| Crystal | Space group | Case | Theory | Remark | Lowest optical phonon at the zone centre (negative if imaginary) [cm⁻¹] |
|---|---|---|---|---|---|
| lead zinc sulfide PbZnS2 | #187 | - | DFT (LDA) | - | -43.33 |
| hcp iron | - | - | DFT-PBE | - | 238.9 |
| SnPt3 | Pm-3m | on the lattice of VPt3 | PET-OMat-S (machine-learned potential) | - | 114.3 |
| Mg-Li-Ir-In compound Mg2LiIr3In2 | #115 | - | MACE-MPA-0 (machine-learned potential) | - | 61.72 |
| ordered Ru2Ge0.5Si0.5 | #187 | - | PET-OMat-S (machine-learned potential) | - | -128.6 |
| galena (lead sulfide) | #225 | +1.2% shear, axes [001] and [110] | DFT-PBE | - | 35.44 |
| Mg2STe | P3m1 | - | DFT (LDA) | doubtful | 51.53 |
| Co-Cu-Al compound CoCu2Al | #160 | - | PET-OMat-S (machine-learned potential) | - | 91.01 |
| Ta2RuCo | P4/mmm | - | MACE-MPA-0 (machine-learned potential) | not the ground state | -30.06 |
| pyrite-type ruthenium disulfide | #205 | under an applied pressure of 9 GPa | rev-vdW-DF2 | - | 183.7 |
| barium zirconium lead oxide Ba2ZrPbO6 | #123 | - | SevenNet-0 (machine-learned potential) | - | -72.03 |
| La-Hg-Al compound LaHgAl3 | #107 | - | DFT (r2SCAN) | - | 50.81 |